Calculated properties

Within DFT (PBEsol), K5AgSe3 (P-62m) (remark: without LO-TO splitting) is found to have a top zone-centre optical mode of 173 cm-1.